DFT results

We ran DFT-r2SCAN on antipolar Pbca-Hf$_{0.5}$Zr$_{0.5}$O$_2$ with 6.25% of the host cations replaced by yttrium and 1.56% of the oxygen sites left vacant to compensate (in-plane cell vectors of the polar phase's (001) plane scaled by -1% biaxial strain, own orientation of lowest energy, one special quasi-random Hf$_{15}$Zr$_{15}$Y$_2$O$_{63}$ cell) (remark: not checked against measurements) and found that its calculated band gap (counting any defect levels) is 4.01 eV.

We ran HSE06 on r2SCAN+rVV10 geometries on O-deficient orthorhombic Pca2_1 Hf$_{0.75}$Zr$_{0.25}$O$_2$ with uncompensated vacancies on 3.12% of the O sites (0 GPa, one Hf$_{24}$Zr$_8$O$_{62}$ quasirandom supercell, lowest of the unconstrained ferroelectric switching paths found, 32 formula units) and found that its calculated band gap (at the transition state) is 2.44 eV.

When antipolar orthorhombic (Pbca) ZrO2 with Si on 12.5% of the cation sites, with the dopants clustered on neighbouring sites (supercell of Zr$_{28}$Si$_4$O$_{64}$, σ$_{ij}$ = 0 for all components) is calculated with DFT (LDA) (remark: not checked against measurements), the calculated band gap (counting any defect levels) is 3.36 eV.

We ran r2SCAN+rVV10 on Al,Ti-codoped polar orthorhombic (Pca2_1) HfO$_2$ with Al on 6.25% and Ti on 3.12% of the cation sites and compensating vacancies on 1.56% of the O sites (zero stress, one Hf$_{29}$Al$_2$TiO$_{63}$ special quasirandom structure (SQS)) (remark: not checked against measurements) and found that its calculated band gap (counting any defect levels) is 3.73 eV.

We ran HSE06 on r2SCAN+rVV10 geometries on wurtzite AlN with substitutional Ca on 18.8% of cations, charge-compensated by N vacancies on 6.25% of the N sublattice (zero stress, one Al$_{39}$Ca$_9$N$_{45}$ special quasirandom structure (SQS)) (remark: this method missed its lab check) and found that its calculated band gap (counting any defect levels) is 1.72 eV.

We ran DFT-PBEsol on antipolar Pbca-Hf$_{0.5}$Zr$_{0.5}$O$_2$ with 6.25% of the host cations replaced by aluminum and 1.56% of the oxygen sites left vacant to compensate (zero stress, one Hf$_{15}$Zr$_{15}$Al$_2$O$_{63}$ special quasirandom structure (SQS)) (remark: not checked against measurements) and found that its calculated band gap (counting any defect levels) is 3.68 eV.

When HfO$_2$ (Pca2₁) doped with Si at 6.25% of the cation sublattice (Hf$_{30}$Si$_2$O$_{64}$ SQS (one configuration), (001) film strained biaxially by +1%, collective polarization reversal, anions crossing the cation planes, Pbcm-mediated) is calculated with HSE06 on r2SCAN+rVV10 geometries (remark: the polar phase is strongly distorted), the calculated band gap (at the transition state) is 5.63 eV.

When wurtzite-type GaN with zinc substituted on 16.7% and tantalum on 8.33% of the cation sites (zero stress, one Ga$_{36}$Zn$_8$Ta$_4$N$_{48}$ special quasirandom structure (SQS)) is calculated with DFT-HSE06 (remark: this method missed its lab check), the calculated band gap (counting any defect levels) is 2.59 eV.

When monoclinic (P21/c) Hf0.5Zr0.5O2 with Be on 3.12% of the cation sites and compensating vacancies on 1.56% of the O sites (clamped to the polar phase's (111) plane at +2% biaxial strain, in its own lowest orientation, one quasi-random Zr16Hf15BeO63 cell) is calculated with r2SCAN+rVV10 (remark: not checked against measurements), the calculated band gap (counting any defect levels) is 4.04 eV.

When layered hexagonal phase of ZnO with a magnesium cation fraction of 58.3%, constrained to stay flat (zero stress, one Mg$_{28}$Zn$_{20}$O$_{48}$ special quasirandom structure (SQS)) is calculated with HSE06 on r2SCAN+rVV10 geometries (remark: this method missed its lab check), the calculated band gap (counting any defect levels) is 3.62 eV.

When (Sc, Li) co-doped rutile TiO$_2$ (2 Ti-site Sc and 2 interstitial Li in 8 f.u.) (stress-free C2 structure, lowest-energy arrangement identified) is calculated with HSE06 on r2SCAN+rVV10 geometries (remark: not checked against measurements), the calculated band gap is 4.11 eV.

We ran rev-vdW-DF2 on monolayer PtS2 on a polar monolayer of α-In2Se3 (2×2 on √3×√3 cells, rotated by 30°, the polar layer strained to fit, the polar layer's dipole away from PtS2, which lies on its sixfold side) (remark: not checked against measurements) and found that its calculated band gap is 0.58 eV.

We ran HSE06 on r2SCAN+rVV10 geometries on O-deficient orthorhombic Pca2_1 Hf$_{0.5}$Zr$_{0.5}$O$_2$ with uncompensated vacancies on 1.56% of the O sites ((111) layer biaxially strained by 0%, one Hf$_{16}$Zr$_{16}$O$_{63}$ quasirandom cell, no configurational averaging) (remark: not checked against measurements) and found that its calculated band gap (counting any defect levels) is 2.41 eV.

When Ba-substituted perovskite SrTiO$_3$ (1 Ba on Sr sites per 4 formula units) ((110)-oriented Pm film, misfit strain u$_m$ = +2%) is calculated with r2SCAN+rVV10 (remark: not checked against measurements; for one orientation of the dopants), the calculated band gap is 2.52 eV.

When the 180° domain wall on (21-30) in wurtzite ZnS (an IDB* with a kink every 2½ cells, whose step moves those kinks, at +2% biaxial strain across the polar axis) is calculated with HSE06 on r2SCAN+rVV10 geometries (remark: not checked against measurements; small changes of the gap are unreliable), the calculated band gap (of a single domain, on the supercell's k-mesh) is 3.21 eV, the calculated band gap (with the walls, on the supercell's k-mesh) is 3.20 eV, the valence band edge relative to a single domain's is 0.03 eV and the conduction band edge relative to a single domain's is 0.02 eV.

When cadmium-doped tetragonal Hf$_{0.5}$Zr$_{0.5}$O$_2$ (space group P42/nmc) with Cd on 6.25% of its cation sites and compensating vacancies on 3.12% of its O sites (zero stress, one Hf$_{15}$Zr$_{15}$Cd$_2$O$_{62}$ special quasirandom structure (SQS)) is calculated with HSE06 on r2SCAN+rVV10 geometries (remark: not checked against measurements; the tetragonal cell is distorted, and is tetragonal only on average), the calculated band gap (counting any defect levels) is 5.20 eV.